Simulation summary

* Hf_Si defect near the orthorhombic Hf₀.₅Zr₀.₅O₂(100)/amorphous SiO₂ interface, interface 2, depth 2.1 Å into a-SiO₂, 4 oxygen neighbors: HSE06 (remark: one site in one model; a metastable level; includes a wider rearrangement of the stack; not converged with the cell's size; this method missed its lab check) defect charge transition energy (+1/0) above the valence band edge of orthorhombic Hf₀.₅Zr₀.₅O₂ 1.68 eV, adiabatic (+1/0) trap level below the orthorhombic Hf₀.₅Zr₀.₅O₂ conduction band 3.89 eV, (+1/0) charge transition level above the VBM of amorphous SiO₂ 2.18 eV, CTL (+1/0) depth below the a-SiO₂ CBM 5.29 eV
* an O vacancy with added H near the interface of orthorhombic Hf0.5Zr0.5O2(100) on amorphous Al2O3, 0.0 Å into the amorphous Al2O3 from interface 1: HSE06 (remark: one site in one model; the passivant doesn't stay bonded at the defect; its depth differs with its charge; this method missed its lab check) defect charge transition energy (+3/+1) above the valence band edge of orthorhombic Hf₀.₅Zr₀.₅O₂ 3.28 eV